DFT results

With DFT-r2SCAN, we obtain for Li2SO4·H2O (P21) a net magnetic moment of 0.00 μB per atom.